{"compound": "rhombohedral AlB₄P₃As₂", "space_group": "R3m, no. 160", "system": "Ge on the P site (site 1 of 3), 1/12 substitution", "method": "r2SCAN+D3(BJ)", "ΔE_sub [eV]": 1.51}
{"compound": "fluorite-type VH₂", "system": "Sn on the vanadium site, 1/16 substitution", "method": "r2SCAN meta-GGA", "remark": "doubtful", "ΔE_sub [eV]": 3.07}
{"compound": "tetragonal La₅CoSn", "space_group": "P4/mmm, no. 123", "system": "Au on the Co site, 1/4 substitution", "method": "HSE06 hybrid DFT", "ΔE_sub [eV]": -1.93}
{"compound": "skutterudite LaRu₄As₁₂", "system": "Ir on the Ru site, 1/8 substitution", "method": "HSE06 hybrid DFT", "remark": "doubtful: it includes the strain energy of another functional's geometry", "ΔE_sub [eV]": -0.99}
{"compound": "monoclinic Sc₂Ag₃Ga₂", "space_group": "C2/m, no. 12", "system": "Hg on the Ga site, 1/8 substitution", "method": "HSE06 hybrid DFT", "ΔE_sub [eV]": 0.77}
{"compound": "orthorhombic TaVO₅", "space_group": "Pnma, no. 62", "system": "Br on the O site (site 1 of 4), 1/20 substitution", "method": "r2SCAN+D3(BJ)", "ΔE_sub [eV]": 3.11}
{"compound": "tetragonal Y₂MnSe₄", "space_group": "I4₁/amd, no. 141", "system": "In on the Mn site, 1/4 substitution", "method": "r2SCAN+rVV10", "ΔE_sub [eV]": 1.01}
{"compound": "hexagonal Zr₅Si₃N", "space_group": "P6₃/mcm, no. 193", "system": "Ge on the Si site, 1/12 substitution", "method": "DFT-LDA", "remark": "doubtful: it includes the strain energy of another functional's geometry", "ΔE_sub [eV]": 0.02}
{"compound": "rhombohedral GaS", "space_group": "R-3m, no. 166", "system": "Hg on the Ga site, 1/14 substitution", "method": "rVV10", "ΔE_sub [eV]": 1.71}
{"compound": "In6N3PAs2", "space_group": "Cm", "system": "C substituting for N (site 2 of 3), 1 in 9", "method": "DFT (PBEsol)", "remark": "doubtful", "ΔE_sub [eV]": 1.74}
{"compound": "tetragonal YNbSi", "space_group": "P4/nmm, no. 129", "system": "Sc on the Nb site, 1/8 substitution", "method": "GAM", "remark": "doubtful: it includes the strain energy of another functional's geometry", "ΔE_sub [eV]": 0.80}
{"compound": "monoclinic Ga₃PAsSb", "space_group": "P2₁, no. 4", "system": "Sn on the Sb site, 1/8 substitution", "method": "AM05", "remark": "doubtful: it includes the strain energy of another functional's geometry", "ΔE_sub [eV]": 0.64}
{"compound": "tetragonal IrNi₆Cu", "space_group": "P4/mmm, no. 123", "system": "Pt on the Ni site (next to 4 Ir and 8 Ni), 1/24 substitution", "method": "DFT (PBEsol)", "ΔE_sub [eV]": 0.19}
{"compound": "C11b Cr₂Al", "system": "Ga on the Al site, 1/9 substitution", "method": "r2SCAN meta-GGA", "ΔE_sub [eV]": 0.27}
{"compound": "stannite Cu₂ZnGeS₄", "space_group": "I-42m, no. 121", "system": "Pb on the Ge site, 1/4 substitution", "method": "r2SCAN+rVV10", "remark": "doubtful: it includes the strain energy of another functional's geometry", "ΔE_sub [eV]": 1.02}
{"compound": "cubic TiAl₃", "system": "Pb on the Al site, 1/24 substitution", "method": "PET-MAD-S 1.6 (machine-learned potential)", "ΔE_sub [eV]": 2.04}
{"compound": "tetragonal CaLaPd₅P₂", "space_group": "P4/mmm, no. 123", "system": "Sr on the Ca site, 1/4 substitution", "method": "vdW-DF2", "remark": "doubtful: it includes the strain energy of another functional's geometry", "ΔE_sub [eV]": 0.51}
{"compound": "IrPtSn4", "space_group": "P4/mmm", "system": "Cu substituting for Ir, 1 in 4", "method": "r2SCAN meta-GGA", "ΔE_sub [eV]": 1.55}
{"compound": "trigonal TiCoSi", "space_group": "P31m, no. 157", "system": "W on the Si site (next to 6 Co and 3 Ti), 1/9 substitution", "method": "vdW-DF2", "ΔE_sub [eV]": 2.27}
{"compound": "trigonal U₃Fe₂PtGa₃", "space_group": "P3, no. 143", "system": "Cu on the Fe site (next to 6 Ga and 3 U), 1/6 substitution", "method": "DFT-LDA", "remark": "doubtful", "ΔE_sub [eV]": 0.64}
{"compound": "Cd4SSe2Te", "space_group": "I-42m", "system": "I substituting for Se, 1 in 8", "method": "r2SCAN meta-GGA", "ΔE_sub [eV]": 1.17}
{"compound": "monoclinic Tl₂ReBr₆", "space_group": "C2/m, no. 12", "system": "Te on the Br site (site 1 of 2), 1/24 substitution", "method": "OFR2", "remark": "not the ground state; doubtful: it includes the strain energy of another functional's geometry", "ΔE_sub [eV]": 1.74}
{"compound": "α-Cs₂CdI₄", "system": "Ca on the Cd site, 1/4 substitution", "method": "MACE-MPA-0 (machine-learned potential)", "remark": "doubtful: it relaxed to a cell whose proportions differ from the given one's by over 8%", "ΔE_sub [eV]": -2.50}
{"compound": "La5Ir2O12", "space_group": "C2/m", "system": "Ru substituting for Ir, 1 in 4", "method": "DFT (PBEsol)", "remark": "doubtful: the cells may be in different spin or electronic states, so their differences needn't come from the stated change", "ΔE_sub [eV]": -0.61}
{"compound": "L12 Ni₃Ge", "space_group": "Pm-3m, no. 221", "system": "Zn on the Ge site, 1/8 substitution", "method": "r2SCAN meta-GGA", "ΔE_sub [eV]": 0.64}
{"compound": "orthorhombic Hf₂B₃", "space_group": "Cmcm, no. 63", "system": "Al on the B site (site 3 of 3), 1/30 substitution", "method": "PET-OMat-S (machine-learned potential)", "ΔE_sub [eV]": 2.41}
{"compound": "orthorhombic Mg₅Sb", "space_group": "Cmmm, no. 65", "system": "Sn on the Mg site (site 2 of 3), 1/30 substitution", "method": "HSE06 hybrid DFT", "remark": "doubtful: it includes the strain energy of another functional's geometry", "ΔE_sub [eV]": -0.15}
{"compound": "tetragonal ordered Ga₀.₅Al₀.₅Sb", "space_group": "I-42d, no. 122", "system": "B on the Al site, 1/10 substitution", "method": "PET-OMat-S (machine-learned potential)", "ΔE_sub [eV]": 1.71}
{"compound": "cubic Mo₃Al₂C", "space_group": "P4₁32, no. 213", "system": "Fe on the Mo site, 1/12 substitution", "method": "WC", "remark": "doubtful: it includes the strain energy of another functional's geometry", "ΔE_sub [eV]": 0.32}
{"compound": "tetragonal AgCuZnSiTe₄", "space_group": "I-4, no. 82", "system": "Ga on the Si site, 1/4 substitution", "method": "DFT (PBEsol)", "ΔE_sub [eV]": -0.72}
{"compound": "Ti4AuIn3", "space_group": "P4/mmm", "system": "Al substituting for In (site 2 of 2), 1 in 12", "method": "DFT (PBEsol)", "ΔE_sub [eV]": -0.26}
{"compound": "CsCl-type BeTi", "system": "Zr on the Ti site, 1/32 substitution", "method": "HSE06 hybrid DFT", "ΔE_sub [eV]": 0.33}